formula  system  theory  remark  interatomic distance between bonded Zn and C atoms [Å]  length of the Zn-Si bond to the substrate [Å]  z − z(top heavy atom of the adsorbate-free surface) [Å]
unpassivated silicon (100) in the p(2×2) tilted-dimer structure  Zn atom (in CH3Zn; bonded to C, and to Si of the surface) of reacted ZnMe2 (split into CH3Zn (on Si) and CH3 (on Si)), adsorbate coverage of 0.85 per nm²  r2SCAN+rVV10  other products may be lower  1.92  2.33  1.9